Simulation summary

Within r2SCAN-D4/SMD//B3LYP-D4, Si-Cl scission by HF2⁻ (aq., Si(SiH3)3-Cl cluster for post-halogen-etch Si) (microsolvated by 6 extra waters, 1 mol/L etchant, associative route) (remark: this method missed its lab check; no saddle was found, so a constrained structure stands in for it) is found to have a ΔG_TS1 referenced to the separate reactants (Si–F bond making and H transfer, T = 25 °C) of 38.2 kJ/mol and a free energy of the second transition state (Si–Cl bond breaking) relative to the isolated reactants at 25 °C of 1.2 kJ/mol.
Within HSE06 on r2SCAN geometries, an O atom (bonded to 3 In and 2 Zn; to 2 In and 2 Zn without the defect; 3.27 Å from the defect) at an O vacancy (charge +2; the missing O was bonded to 2 In and 1 Zn; nearest metals In at 2.1 Å, Zn at 2.4 Å, In at 3.0 Å, Zn at 3.0 Å and In at 3.2 Å) in amorphous oxide of In and Zn in the atomic ratio 2:1 (remark: such values missed their lab check; a learned potential made the glass; includes a lasting rearrangement of the glass) is found to have a ¹⁷O quadrupolar coupling constant C_Q of 1.60 MHz.
Within r2SCAN+rVV10//rev-vdW-DF2, the reaction of adsorbed MoCl4 with adsorbed H to give adsorbed MoCl3 and adsorbed HCl on Mo(321) pre-covered with 10.8 H atoms per nm² (1.11 nm² of surface per periodic cell) (remark: the same calculation in rev-vdW-DF2 missed its lab check on clean surfaces' barriers; an adsorbed state may be short-lived; it may split as it lands; the layer rearranges into a higher form than its reference, and a lower one may exist; only an estimate, as no saddle converged) is found to have an activation barrier with respect to the separately adsorbed reactants of 2.20 eV.
a polar Pca2_1 ZrO2(001) slab between the (110) faces of two molybdenum electrodes shorted together (8-cation-plane slab, bcc Mo in-plane strained to the film, sharp interfaces, single domain, polarization measured from the cubic fluorite phase, top interface carrying 1/2 fewer O and 1/2 extra N per outermost cation, P toward the top interface) was studied in RPBE on r2SCAN+rVV10 geometries (remark: not checked against measurements; includes any change in the interface's reconstruction), where its energy change from the stoichiometric interface (relative to O2 and N2 at 0 K, uncorrected) equals 2.13 eV per O replaced.
The reaction Si-O + NH3 → Si-NH2 + H-O of one molecule with one Si-O bond in BSG (Si30B8O72, B:Si = 4:15) (a single typical 1.61 Å bond between the attacked Si (bound to 4 O) and the leaving O (bound to 2 Si, bond angle 153°)) was studied in PBE0-D3(BJ) on r2SCAN+rVV10 geometries (remark: barely checked against measurements; the glass is a bond-switching model; probably about 0.2 eV too low, to judge by coupled cluster on molecules), where its TS energy (relative to the isolated molecule and bare glass) equals 1.63 eV.
The Hf_Y defect in cubic yttria (charge 0, spin 1/2, on the Y site with 6 O at a mean 2.28 Å, about C1 symmetry, nucleus: O with 4 Y at 2.22 to 2.29 Å, 2.24 Å from the atom with the most spin) was studied in DD-PBE0 on HSE06 geometries, where its isotropic ¹⁷O HFCC equals -15.7 MHz, its ¹⁷O dipolar hyperfine coupling T (A∥ = a_iso + 2T) equals -3.67 MHz, its ¹⁷O NQCC equals -0.86 MHz and its local spin population from Voronoi analysis equals 0.067 electrons.
ZB ZnO:Li (Li on 8.33% of cation sites, compensating V_O on 4.17% of O sites) (σ = 0, single SQS configuration, Zn44Li4O46) was studied in DFT-PBEsol (remark: not checked against measurements), where its a lattice parameter equals 4.554 Å.
the aqueous conversion of [Cu(H2PO2)(H2O)2] (T-shaped, singlet, ligand bound by 1 O) to [Cu(H2PO2)(H2O)] (linear, singlet, ligand bound by 1 O) (balanced by liquid water; ligand, in any protonation state: hypophosphite) was studied in ωB97M-V/SMD//B3LYP-D4 with 12 explicit outer waters and a learned potential's vibrations (remark: not checked against measurements; unsure by about 10 kJ/mol), where its standard Gibbs energy change at 25 °C equals 1.0 kJ/mol.
An O atom (in HO3; bonded to 2 O) of reacted O3 (turned into HO3 (with H from the slab, on Ge)) on Ge(100)-(2×1) with the dangling bond of every dimer atom saturated by one H (surface concentration Γ = 0.78 nm⁻²) was studied in r2SCAN ΔSCF on r2SCAN+rVV10 geometries (remark: not checked against measurements; other products may be lower; less sure, as electrons probably drifted into a level that the hole pulls down), where its O 1s XPS binding-energy shift relative to O bonded to 2 O in O3 gas equals -8.66 eV and its screening contribution to the O 1s CLS vs. O bonded to 2 O in gas-phase O3 equals -3.45 eV.
Within r2SCAN+rVV10, the reaction O-InEt2* + H2O → O-InEt(OH)* + C2H6 (co-reactant's ligand exchange; following O-H* + InEt3 → O-InEt2* + C2H6; the grafted In is bonded to one O and one OH of the surface) on hydroxylated wurtzite ZnO(0001), OH_br density = 5.6 nm⁻² (br = bridging) (cell cross-section 1.08 nm² parallel to the surface) (remark: the polar slab has an unscreened field) is found to have a d_In-O (new bond, final state) of 2.10 Å and a d_H-O (new bond, final state) of 0.97 Å.
Within r2SCAN with semicore states, an O atom (bonded to 1 Ga and 2 Zn at 1.84 to 1.96 Å) in amorphous oxide of Ga and Zn in the atomic ratio 1:1 (quenched sample no. 3, free of defects) (remark: such values missed their lab check; a learned potential made the glass) is found to have a ¹⁷O quadrupolar coupling constant C_Q of 3.49 MHz.
Within DFT-r2SCAN, a Zn atom (bonded to 3 O; to 4 O without the defect; 2.77 Å from the defect) at an O vacancy holding one H (charge +1; as H on metal; the missing O was bonded to 5 Zn; nearest metals Zn at 2.1 Å, Zn at 2.1 Å, Zn at 2.4 Å, Zn at 2.4 Å and Zn at 2.8 Å) in amorphous oxide of Ga and Zn in the atomic ratio 1:5 (remark: such values missed their lab check; a learned potential made the glass) is found to have a C_Q(⁶⁷Zn) of 51.4 MHz and a quadrupolar asymmetry of 0.14.